First-principles data

sublimation 1/4 Li4(C4F9O)4(s) → LiC4F9O(g) (C4F9O has SMILES [O-]C(C(F)(F)F)(C(F)(F)F)C(F)(F)F), molecular crystal, space group P21/c, Z = 4 in the primitive cell
functional: rev-vdW-DF2
remark: this method missed its lab check on differences between like compounds; the molecule's bonding changes as it leaves the crystal; this functional's sublimation energies depend on the pseudopotentials
static sublimation energy without vibrational contributions: 187.0 kJ mol⁻¹
ΔH_sub(298 K) estimated as ΔE_static − 2RT: 182.0 kJ mol⁻¹

bulk solid Au(PCl3)Cl, molecular crystal, space group P21/c, Z = 4 in the primitive cell
functional: r²SCAN-D4//rev-vdW-DF2
remark: the same calculation in rev-vdW-DF2 missed its lab check on differences between like compounds
static sublimation energy without vibrational contributions: 97.3 kJ mol⁻¹
molar sublimation enthalpy Δ_subH_m(298 K): 92.4 kJ mol⁻¹
ΔE_disp (D4 part of the static sublimation energy): 44.1 kJ mol⁻¹

sublimation 1/2 Al2(CH2SiMe3)4(OSiMe3)2(s) → AlC11H31OSi3(g) (CH2SiMe3 has SMILES C[Si](C)(C)[CH2-]), molecular solid, space group: P-1, formula units per primitive cell: 2, packing: hypothetical, from the In analog
functional: PBE0-D4//rev-vdW-DF2
remark: the same calculation in rev-vdW-DF2 missed its lab check on differences between like compounds
static sublimation energy without vibrational contributions: 178.9 kJ mol⁻¹
ΔH_sub(298 K) estimated as ΔE_static − 2RT: 174.0 kJ mol⁻¹

solid W(iPr-amd)(C3H7N)Cl3 (C3H7N has SMILES CC(C)[N-2]), ordered model of a disordered molecular solid, P21/c symmetry, primitive-cell Z = 8
functional: r²SCAN-D4//rev-vdW-DF2
remark: the same calculation in rev-vdW-DF2 missed its lab check on differences between like compounds
static sublimation energy without vibrational contributions: 114.8 kJ mol⁻¹
ΔH_sub(298 K) estimated as ΔE_static − 2RT: 109.9 kJ mol⁻¹
ΔE_disp (D4 part of the static sublimation energy): 66.6 kJ mol⁻¹

solid Ti(C12H21Si)2 (C12H21Si has SMILES Cc1c(C)c([Si](C)(C)C)[c-](C)c1C), molecular crystal, space group Cmce, 2 formula units per primitive cell
functional: r²SCAN+rVV10//rev-vdW-DF2
remark: the same calculation in rev-vdW-DF2 missed its lab check on differences between like compounds
static sublimation energy without vibrational contributions: 125.4 kJ mol⁻¹
ΔH_sub(298 K) estimated as ΔE_static − 2RT: 120.5 kJ mol⁻¹

solid C7H20BNSi (SMILES [BH3-][N+]1([Si](C)(C)C)CCCC1), molecular crystal, space group P21/c, Z = 4 in the primitive cell
functional: r²SCAN+rVV10//rev-vdW-DF2
remark: the same calculation in rev-vdW-DF2 missed its lab check on differences between like compounds
static sublimation energy without vibrational contributions: 100.5 kJ mol⁻¹
molar sublimation enthalpy Δ_subH_m(298 K): 95.7 kJ mol⁻¹

solid La(ptac)3(bipy), molecular crystal, space group P-1, 2 formula units per primitive cell, hypothetical packing copied from the Ce analogue
functional: r²SCAN+rVV10//rev-vdW-DF2
remark: the same calculation in rev-vdW-DF2 missed its lab check on differences between like compounds
static sublimation energy without vibrational contributions: 229.4 kJ mol⁻¹
ΔH_sub(298 K) estimated as ΔE_static − 2RT: 224.5 kJ mol⁻¹

the sublimation Al2(C7H16NO)2(tBu)4(s) → Al2(C7H16NO)2(tBu)4(g) (C7H16NO has SMILES CC(C)(C)NCCC[O-]), molecular crystal, space group C2/c, 4 formula units per primitive cell, hypothetical packing copied from the Ga analogue, an ordered model of a disordered crystal
functional: PBE0-D4//rev-vdW-DF2
remark: the same calculation in rev-vdW-DF2 missed its lab check on differences between like compounds
static sublimation energy without vibrational contributions: 146.9 kJ mol⁻¹
ΔH_sub(298 K) estimated as ΔE_static − 2RT: 142.0 kJ mol⁻¹
ΔE_disp (D4 part of the static sublimation energy): 176.6 kJ mol⁻¹